Computed values

NiN on Al-terminated NiAl(100) by RPBE//rev-vdW-DF2 (remark: the same calculation in rev-vdW-DF2 missed its lab check) => formation energy, ΔE$_{form}$, using solid Ni, NH$_3$ gas and H$_2$ gas as references 0.30 eV